DFT results

In3P2As (space group #119)
functional: r2SCAN
volume: 26.6 A^3/atom

Bi3SbSe3 (space group #11), Mg-for-Bi substitution (next to 1 Sb and 5 Se), 1 in every 12 substituted
functional: vdW-DF2
remark: doubtful: it includes the strain energy of another functional's geometry
substitutional energy: -1.19 eV

PtPd3Ni4Si8 (space group #6), neutral vacancy on the Pd sublattice (site 1 of 3), 32-atom supercell
functional: r2SCAN
mean outward relaxation of the nearest neighbours around the defect: -0.064 angstrom
largest displacement of a host atom: 0.175 angstrom

WTiMo2S8 (space group #25), Re-for-Mo substitution (site 2 of 2), 1 in every 4 substituted
functional: r2SCAN+D3(BJ)-ATM
electronic DOS in a window of about ±0.4 eV centered on the Fermi energy: 0.213 states/eV per atom